DFT results

SevenNet-l3i5 (machine-learned potential) predicts that BaPbGa₄O₈ [#6] has a formation energy of -1.9 eV atom⁻¹.
GGA-PBEsol gives ordered PbCd₂Se₁.₅Te₁.₅ [#8] (at 1.5 GPa) an a of 7.270 angstrom, a cell parameter along the b axis of 13.03 angstrom, a unit-cell edge length c of 8.441 angstrom, a ρ of 6.732 g cm⁻³, an average distance from each atom to its closest neighbor of 2.737 angstrom and a shortest Se–X distance (X in the first shell) of 2.616 angstrom.
LDA predicts that Cu₈Al [#139] has a density of states N(E) averaged over approximately EF ± 0.2 eV of 0.316 states/eV per atom.
MACE-MPA-0 (machine-learned potential) predicts that YTi2Co3 [P4/mmm] has a VRH shear modulus G of 46.25 GPa, a VRH Young's modulus of 123.5 GPa, an elastic stiffness coefficient c11 of 209.2 GPa, an elastic stiffness coefficient c12 of 91.71 GPa, an elastic stiffness coefficient c13 of 75.33 GPa and an elastic stiffness coefficient c33 of 224.4 GPa.
HSE predicts that BaMgPb [#129] has a bulk elastic modulus of 30 GPa.
r²SCAN gives Sc₅MnPd₄ [#123] (spins alternating (001) planes) a volume per atom of 18 Å^3/atom.
GGA-PBEsol predicts that L12 LaPd3 [Pm-3m] has a density of states N(E) averaged over approximately EF ± 0.2 eV of 0.238 states/eV per atom, an avg. Fermi velocity vF of 7.488 10⁵ m/s, a Poisson's ratio (Voigt–Reuss–Hill average) of 0.318, a vL (polycrystal) of 4.371 km s⁻¹, a polycrystalline transverse sound velocity of 2.261 km s⁻¹ and a θD from elastic constants of 288.1 K.
MS2 gives SrTeWO₆ [#143] (on the lattice of BaTeWO6) a calculated lowest direct band-gap energy E_dir of 3.149 eV.
HISS gives Ta₅Ag [#12] a volume per atom of 18 Å^3/atom.
LDA gives Ni₂GeSe₄ [#227] a density of states N(E) averaged over approximately EF ± 0.4 eV of 0.608 states/eV per atom, an elastic stiffness coefficient c11 of 93.99 GPa, an elastic stiffness coefficient c12 of 85.25 GPa and an elastic stiffness coefficient c44 of 35.52 GPa.
r²SCAN gives Pt3Pd5 [I-4m2] a density of states N(E) averaged over approximately EF ± 0.2 eV of 1.798 states/eV per atom.
GW (G₀W₀@r²SCAN) predicts that CdSnO₃ [#148] (at 10 GPa) has a calculated band gap of 3.2 eV. Measurements on CdSnO3 (ilmenite, R-3) at ambient pressure find a band gap of 3.07 eV.
GGA-PBEsol predicts that LaYCo2CSi2 [Cm] has a volume per atom of 16 Å^3/atom.
HSE06@PBE gives ordered CdSe₀.₅Te₀.₅ [#31] a calculated lowest direct band-gap energy E_dir of 1.095 eV.
PET-OMat-S (machine-learned potential) predicts that Lu2ZnNi2 [Immm] (-3% uniaxial strain along [100]) has a strain energy of 4.024 meV/atom and a tension-positive uniaxial stress of -2.205 GPa.
DD-PBE0 predicts that C₄H₃BrN₂ [#14] has a calculated lowest direct band-gap energy E_dir of 5.942 eV.